DFT results

| Crystal | Symmetry | Case | Functional | Remark | Ea of Nb net-transport diffusivity (not tracer) at 300 °C, ⊥ c [eV] | log10 of the mass-transport (not tracer) diffusion coefficient of Nb in cm²/s at 100 °C in the basal plane | log10 of the mass-transport (not tracer) diffusion coefficient of Nb in cm²/s at 300 °C in the basal plane | log10 of the mass-transport (not tracer) diffusion coefficient of Nb in cm²/s at 400 °C in the basal plane |
|---|---|---|---|---|---|---|---|---|
| Al3Nb | I4/mmm | D0_22 phase at stoichiometry | RPBE + transition-state theory with r2SCAN vibrations | the same calculation in r2SCAN missed its lab check on diffusion in compounds; leaves out a mechanism that could be faster; a lower path may exist | 4.34 | -58.9 | -38.4 | -32.7 |